Simulation summary

Formula	Space group	System	Functional	Remark	Result	measured
normal spinel CoGa2O4	-	temperature: 300	Boltzmann equation in the hybrid HSE06	without scattering by spins	average lattice thermal conductivity at 300 K from the Boltzmann transport equation (HSE06) 24.45 W m⁻¹ K⁻¹; phonon thermal conductivity κph at 300 K in the direction of poorest heat conduction, calculated with HSE06 24.5 W m⁻¹ K⁻¹; ratio of maximum to minimum directional lattice thermal conductivity at 300 K from the Boltzmann transport equation with HSE06 1.00	thermal conductivity 13.4 W/(m K) (spinel, single crystal, 298 K)
delafossite LaCuO2	-	temperature: 300	Boltzmann equation in the hybrid HSE06	-	average lattice thermal conductivity at 300 K from the Boltzmann transport equation (HSE06) 18.19 W m⁻¹ K⁻¹; phonon thermal conductivity κph at 300 K in the direction of poorest heat conduction, calculated with HSE06 14.56 W m⁻¹ K⁻¹; lattice thermal conductivity anisotropy κ_max/κ_min at 300 K (HSE06) 1.7; mean phonon Γ/ω (HSE06, 300 K) 2.6 %; relative weight of the Wigner coherence term in κ_lat at 300 K (BTE with the HSE06 hybrid functional) 0.89 %	-
Cs-Zr-Bi compound Cs2ZrBi2	Ibam	temperature: 300	Boltzmann equation in the hybrid HSE06	-	average lattice thermal conductivity at 300 K from the Boltzmann transport equation (HSE06) 0.53 W m⁻¹ K⁻¹; κL along the lowest-κ direction at 300 K (HSE06, BTE) 0.22 W m⁻¹ K⁻¹; ratio of maximum to minimum directional lattice thermal conductivity at 300 K from the Boltzmann transport equation with HSE06 4.98; mean frequency-normalised phonon linewidth at 300 K from HSE06 Boltzmann transport 4.18 %; relative weight of the Wigner coherence term in κ_lat at 300 K (BTE with the HSE06 hybrid functional) 10.28 %	-
Ag2AuIrS4	Pbam	temperature: 300	Boltzmann equation in the hybrid HSE06	-	average lattice thermal conductivity at 300 K from the Boltzmann transport equation (HSE06) 9.69 W m⁻¹ K⁻¹; phonon thermal conductivity κph at 300 K in the direction of poorest heat conduction, calculated with HSE06 4.60 W m⁻¹ K⁻¹; lattice thermal conductivity anisotropy κ_max/κ_min at 300 K (HSE06) 3.7; mean phonon Γ/ω (HSE06, 300 K) 0.7 %; relative weight of the Wigner coherence term in κ_lat at 300 K (BTE with the HSE06 hybrid functional) 0.92 %	-
alpha-B6O	-	temperature: 300, grain: 20	Boltzmann equation in the hybrid HSE06	-	average lattice thermal conductivity at 300 K from the Boltzmann transport equation (HSE06) 264.65 W m⁻¹ K⁻¹; κL along the lowest-κ direction at 300 K (HSE06, BTE) 213.03 W m⁻¹ K⁻¹; ratio of maximum to minimum directional lattice thermal conductivity at 300 K from the Boltzmann transport equation with HSE06 1.36; mean frequency-normalised phonon linewidth at 300 K from HSE06 Boltzmann transport 0.11 %; relative weight of the Wigner coherence term in κ_lat at 300 K (BTE with the HSE06 hybrid functional) 0.20 %; average lattice thermal conductivity at 300 K for a grain size of 20 nm (HSE06) 19.4 W m⁻¹ K⁻¹	-
BeTe (beryllium telluride)	F-43m	temperature: 300	Boltzmann equation in the hybrid HSE06	-	average lattice thermal conductivity at 300 K from the Boltzmann transport equation (HSE06) 87.28 W m⁻¹ K⁻¹; κL along the lowest-κ direction at 300 K (HSE06, BTE) 87.28 W m⁻¹ K⁻¹; ratio of maximum to minimum directional lattice thermal conductivity at 300 K from the Boltzmann transport equation with HSE06 1.00; mean frequency-normalised phonon linewidth at 300 K from HSE06 Boltzmann transport 0.18 %; relative weight of the Wigner coherence term in κ_lat at 300 K (BTE with the HSE06 hybrid functional) 0.24 %	-
La2(SeO3)3	P-1	temperature: 300	Boltzmann equation in the hybrid HSE06	-	average lattice thermal conductivity at 300 K from the Boltzmann transport equation (HSE06) 1.04 W m⁻¹ K⁻¹; κL along the lowest-κ direction at 300 K (HSE06, BTE) 0.83 W m⁻¹ K⁻¹; ratio of maximum to minimum directional lattice thermal conductivity at 300 K from the Boltzmann transport equation with HSE06 1.51; mean phonon Γ/ω (HSE06, 300 K) 4.7 %; off-diagonal share of the phonon thermal conductivity at 300 K calculated with HSE06 34 %	-
Mn6TeO12	R-3	temperature: 300	Boltzmann equation in the hybrid HSE06	without scattering by spins	average lattice thermal conductivity at 300 K from the Boltzmann transport equation (HSE06) 4.17 W m⁻¹ K⁻¹; κL along the lowest-κ direction at 300 K (HSE06, BTE) 2.61 W m⁻¹ K⁻¹; ratio of maximum to minimum directional lattice thermal conductivity at 300 K from the Boltzmann transport equation with HSE06 1.90	-